Computed values

Crystal	Symmetry	System	Theory	Remark	Quadrupole interaction constant eQV_zz/h for zirconium-91 [MHz]	net spin within the atom's Voronoi cell [electrons]
HfZrO4 (HZO)	Pc, #7	La_{Hf}-N_{O} complex, polar orthorhombic phase, Hf and Zr in alternate (001) planes, charge +1, spin 1/2, on the O site with 2 Hf and 2 Zr at a mean 2.19 Å, about C1 symmetry, nucleus: Zr with 7 O at 2.00 to 2.38 Å and 1 N at 2.15 Å, 2.15 Å from the atom with the most spin	PBEsol on HSE06 geometries	this charge is never the stable one	49.8	-0.003
monoclinic zirconium oxide	-	Cl_{O}-Ge_{Zr} complex, charge 0, spin 1/2, on the O site with 3 Zr at a mean 2.09 Å, about C1 symmetry, nucleus: Zr with 6 O at 2.05 to 2.24 Å and 1 Cl at 2.44 Å, 4.57 Å from the atom with the most spin	DD-PBE0 on HSE06 geometries	this charge is never the stable one	-14.7	0.024